Al3InP4 (space group Amm2, #38) (6 GPa) was studied in HSE06, where its theoretical smallest direct gap equals 2.054 eV. Al5P3As2 (space group R3m, #160) was studied in evGW@r2SCAN, where its theoretical smallest direct gap equals 3.198 eV.